DFT results

Task: estimate the GGA-PBEsol result for an adsorbed Au monomer on Rh(111) stretched biaxially by 1.5%.
Answer: nearest-neighbor Rh distance at the saddle point of the minimum-barrier hop 2.58 Å, adatom z coordinate at the saddle point of the easiest hop, with the clean surface's topmost atom at z = 0 2.14 Å, net atomic charge from Bader analysis at the saddle of the easiest hop -0.16 e and magnitude of the adatom's Hirshfeld magnetic moment (spin only) at the easiest hop's transition state 0.00 Bohr magnetons